According to GGA-PBEsol, Pr2TaSbTe2 (P-4m2, No. 115) (SL with (m, n) = (1, 1)) has a calculated band-gap energy of 0.00 eV.
According to optB88-vdW, a freestanding sheet of MoTe2 (bilayer, parallel stacking, Te above a hollow site) (remark: doubtful) has an electron affinity of 4.05 eV.